We ran PBE0-D3(BJ)//ωB97X-D3(BJ) on the electron-induced loss of a singly charged bromine cation from gas-phase GaBr₂ leaving neutral GaBr and 2 free electrons (remark: not checked against measurements) and found that its thermochemical threshold at 0 K is 13.41 eV. We ran r²SCAN-D4//ωB97X-D3(BJ) on gaseous TeI (name: tellurium monoiodide) (remark: not checked against measurements; probably a little low, as the bonds to iodine come out too short) and found that its vertical electron affinity is 2.13 eV and its vertical detachment energy of the anion is 2.25 eV. We ran r²SCAN on an O atom (bonded to 4 In; 3.69 Å from the defect) at interstitial H (charge -1; as H on metal; nearest metals In at 1.9 Å, In at 1.9 Å, In at 2.7 Å, In at 2.7 Å and In at 3.4 Å) in In₂O₃ with an amorphous structure (remark: not checked against measurements; a learned potential made the glass; usually not the lowest form at this charge; includes a lasting rearrangement of the glass; without the cell's charged background, about 0.2 eV higher per unit of positive charge; with the core hole its sign may differ) and found that its initial-state O 1s core-level binding energy shift relative to the O average in the defect-free film is 0.05 eV and its O 1s BE shift (initial state only, same atom, defective minus pristine) is 0.11 eV. When H2 adsorbed on Ru(0001) precovered with 2.0 tmm per nm² (1.02 nm² cell, tmm: trimethylenemethane) is calculated with rev-vdW-DF2 (remark: this method missed its lab check on clean surfaces), the adsorption energy E_ads (negative = bound) is -0.42 eV. We ran r²SCAN+rVV10 on a 6-atom Co cluster on monolayer 1T-PtSe2 (lowest form found, unreacted with the surface) (remark: this method missed its lab check; a larger cell may hold a lower, longer shape; rests on an intact structure that is metastable against reacting with the surface) and found that its energy gain per atom on clustering of isolated adatoms (positive if clustering is favorable) is 0.67 eV, its detachment energy of one atom to an isolated adatom is 1.30 eV, its per-atom atomization energy of the supported cluster, to free atoms and the bare surface is 3.03 eV, its ΔE of fission into supported clusters of size 4 and 2 is 1.92 eV and its ΔE of fission into supported clusters of size 3 and 3 is 1.74 eV. We ran GGA-PBEsol on interstitial O at the (011) twin boundary in MnP-type NiSi (1.51 solute atoms per nm²) (remark: not checked against measurements) and found that its segregation energy from the same sort of site in bulk NiSi (negative if bound) at the most stable site is -0.16 eV. We ran harmonic transition-state theory on r²SCAN+rVV10//rev-vdW-DF2 on SiHCH₂CHCH₂_ad → SiCH₂CHCH₂_ad + H_ad on PtSi (011) (Si-terminated, axes b < a < c) (remark: the same calculation in rev-vdW-DF2 missed its lab check on barriers) and found that its lg(k_fwd/s⁻¹) at 200 °C is 6.3, its lg(k_fwd/s⁻¹) at 300 °C is 7.5, its lg(k_fwd/s⁻¹) at 400 °C is 8.3 and its log10 k_b (s⁻¹ per site, unit coverages) at 300 °C is 4.5. We ran scalar-relativistic PBE0 on an isolated neutral Na–Ca atom pair (zero of energy at infinitely separated atoms, lowest electronic state obtained) (remark: not checked against measurements) and found that its interaction potential at an internuclear distance of 0.125 Å is 11006.5 eV, its interaction potential at an internuclear distance of 0.15 Å is 8044.3 eV, its interaction potential at an internuclear distance of 0.2 Å is 4652.6 eV, its interaction potential at an internuclear distance of 0.25 Å is 2915.7 eV, its interaction potential at an internuclear distance of 0.3 Å is 1959.5 eV and its interaction potential at an internuclear distance of 0.35 Å is 1398.6 eV.